r2SCAN run on an O vacancy with added 2 F near the interface of amorphous Al2O3 on amorphous InGaZnO4, 0.7 Å into the amorphous InGaZnO4 from interface 2 (remark: one site in one model; a lower structure may be missing; not checked against measurements) finished: binding energy (positive if bound) relative to 2 separate atoms of interstitial F 6.3 Å into the amorphous InGaZnO4 (Fermi level at the VBM of amorphous InGaZnO4) = 1.81 eV, binding energy (positive if bound) relative to 2 separate atoms of interstitial F 6.3 Å into the amorphous InGaZnO4 (Fermi level at mid-gap of amorphous InGaZnO4) = 2.54 eV